First-principles data

Q: What does r2SCAN meta-GGA give for the Va_O–Lu_Hf pair in monoclinic HfO₂ (space group P2₁/c, #14) (on O bonded to 3 Hf at 2.08 Å on average, magnetization 0 μB per cell at charge -1 and 1 μB per cell at charge -2) (remark: the pair isn't bound at some charges; one charge would lose its carrier to a band; the host also self-traps holes; such energies were too low in their lab check)?
A: The vertical emission energy for radiative hole capture at charge state -2 is 4.00 eV.

Task: estimate the HISS result for the point defect Pt_Zr in monoclinic ZrO₂ (space group P2₁/c, #14) (M_tot = 1 μ_B at q = -3, M_tot = 0 μ_B at q = -4, metastable state at q = -3) (remark: it has rearranged away from the named sites; one charge is never the lowest (negative U); the host also self-traps holes; such values missed their lab check).
Answer: vertical emission energy for radiative hole capture at charge state -4 3.07 eV and vertical photoionisation energy for hole release from charge state -3 5.95 eV

Task: estimate the HISS result for the point defect Fe_La in hexagonal La₂O₃ (space group P3̄m1, #164) (M_tot = 6 μ_B at q = +3, M_tot = 7 μ_B at q = +2, metastable state at q = +3) (remark: the same atoms are lower as another defect; may be a broken-symmetry spin state; such values missed their lab check).
Answer: vertical emission energy for radiative electron capture at charge state +3 3.69 eV

Task: estimate the HSE06 hybrid DFT result for vanadium (V, which isn't a vacancy) on Y's site in cubic Y2O3 (space group Ia-3) (on the Y site with 6 O neighbours at a mean 2.28 Å, net spin 2 μB at charge 0 and 3 μB at charge -1) (remark: such energies were too low in their lab check).
Answer: vertical emission energy for radiative electron capture at charge state 0 0.32 eV and E_opt (vertical), electron photoionization to the conduction band from charge -1 2.88 eV